Simulation summary

With rVV10, we obtain for a neutral Hf_i center in ordered Hf0.5Zr0.5SSe in P2/m (24-atom supercell, referenced to the pure elements) (remark: doubtful) an E_f of -1.3 eV.
Calculations on a Pt_Pd center in NbPdSi in Pnma (1/8 substitution) with rev-vdW-DF2 (remark: doubtful: it includes the strain energy of another functional's geometry) yield a substitutional energy of -0.4 eV.
With r²SCAN, we obtain for the (110) ordered GeS0.5Te0.5 surface in P21/m (6.6 Å thick film) a conduction band minimum below the vacuum level of 3.9 eV.
With LDA, we obtain for a Zn_Co center in Mg2CrCo3S8 in R-3m (1/6 substitution) (remark: not the ground state; doubtful: the moment doesn't fit the electron count, so bands are partly filled on this k-mesh) a total spin magnetic moment of the cell of 5.225 μB and a largest local spin magnetic moment μ_spin of 2.646 μB.
Calculations on the (10-10) ordered Ta1.5Nb1.5Pt surface in R32 (10.5 Å thick film) with HSE yield a calculated VBM–CBM gap of 0.0 eV.
Calculations on La3Pt2CuIn3 in P-62m with HISS yield a N(E) within ~0.2 eV of EF of 0.442 states/eV per atom.
Calculations on an O_S center in 1T-TaS2 in P-3m1 (12.5% O-doped) with LDA yield a N(E) within ~0.4 eV of EF of 0.441 states/eV per atom.
With r²SCAN, we obtain for BaAu2Ga2 in I4/mmm a lattice parameter a of 4.579 Å, a lattice parameter c of 11.07 Å, a density ρ of 9.599 g cm⁻³, an average nearest-neighbor distance of 2.815 Å and a shortest nearest-neighbor distance of 2.629 Å.
Calculations on a Sn_Ta center in ordered Ta0.5Nb0.5NiAl2 in Cm (1/4 substitution) with HSE yield a N(E) within ~0.4 eV of EF of 0.392 states/eV per atom.
With HSE, we obtain for ordered GeS0.375Te0.625 in Cm a calculated largest spacing between adjacent energy levels near the Fermi level of 0.816 eV and a calculated HOMO-LUMO energy gap ΔEHL of 0.816 eV.
Calculations on an Au_Ga center in hexagonal YGaO3 in P63cm (1/6 substitution) with WC yield a calculated largest spacing between adjacent energy levels near the Fermi level of 1.815 eV and a calculated HOMO-LUMO energy gap ΔEHL of 1.815 eV.
With PET-OMAD-S (machine-learned potential), we obtain for CuAgHgSiS4 in I-4 a vt (polycrystal) of 2.034 km s⁻¹ and a θD from the mean sound velocity of 250.8 K.
With r²SCAN, we obtain for Nb2CoIr5 in I4/mmm a density ρ of 17.37 g cm⁻³, an average nearest-neighbor distance of 2.727 Å, a lattice parameter a of 5.479 Å, a lattice parameter c of 7.679 Å, an Ir–neighbour distance averaged over the 12 closest atoms of 2.731 Å and a Co–neighbour distance averaged over the 12 closest atoms of 2.731 Å.
With GGA-PBEsol, we obtain for a neutral Vac_V center in SrVNiAs2 in I-4m2 (25-atom supercell, referenced to the pure elements) an E_f of 0.5 eV.
With GGA-PBEsol, we obtain for a Ti_Sb center in Na2BiSbTe4 in P2/m (1/4 substitution) a calculated HOMO-LUMO energy gap ΔEHL of 0.000 eV.
Calculations on a sheet of NaTaBr6 in C2/m (1 layer) with HISS+SOC yield a calculated smallest direct gap of 3.341 eV and a directionally averaged hole effective mass (harmonic mean) of 2.484 m_e.